Calculated properties

compound; space group; system; theory; remark; result
orthorhombic PbClBr; Pnma; In_Pb defect, 1 in every 8 substituted; DFT-PBEsol; doubtful; calculated widest band gap in the vicinity of the Fermi level 1.565 eV
W4Mo4Cr; Fmmm; (001) surface, 13.2 Å film; DFT-HSE06; -; density of states within about 0.2 eV of the Fermi energy 0.563 states/eV per atom
monoclinic SnSi2; P2/m; As_Si defect (site 2 of 4), 1 in every 16 substituted; DFT-r2SCAN; -; energy of substitution 0.15 eV
La2IrPt3Ga4; P-4m2; neutral La vacancy, 30-atom cell, from the pure elements; BEEF-vdW; doubtful: it includes the strain energy of another functional's geometry; defect formation enthalpy ΔHf 3.79 eV